Computed values

MS2 run on SrRuS3 [#221] finished: DOS within ~0.2 eV of EF = 0.583 states/eV per atom, electron spin polarization in an energy window around EF = -60.88 %, maximum spin magnetic moment on a single atom = 1.511 μB
DFT (PBE) run on TiNbGe4 [#22], -4.5% biaxial strain in the (001) plane, other dimensions held finished: DOS within ~0.2 eV of EF = 0.305 states/eV per atom, strain energy = 69.56 meV/atom, average in-plane normal stress (+ tensile, − compressive) = -16.83 GPa
TPSS run on Pb2FeBiO6 [Fm-3m], at 7.5 GPa (remark: not the ground state) finished: DOS within ~0.2 eV of EF = 0.264 states/eV per atom, electron spin polarization in an energy window around EF = -76.50 %, maximum spin magnetic moment on a single atom = 2.297 μB
DFT (PBEsol) run on TiTa [#166] finished: DOS within ~0.2 eV of EF = 1.497 states/eV per atom, average Fermi velocity = 4.180 10⁵ m/s, total energy with respect to the P-3m1 structure = -9.20 meV/atom